Computed values

According to PBE0, MgBa15O4F24 (space group Cm) has a calculated band gap of 5.7 eV.